ωB97X-D3(BJ) run on gaseous Hmmp⁺, doublet, cation of: 1-methoxy-2-methyl-2-propanol finished: least positive Hirshfeld charge on one CH3 group = 0.14 e, most positive Hirshfeld charge on one CH3 group = 0.25 e, Hirshfeld charge on the O atom that bears no H = -0.05 e, Hirshfeld charge on the CH2 group = 0.27 e, Hirshfeld charge on the C atom that bears no H = 0.14 e, Hirshfeld charge on the OH group = 0.11 e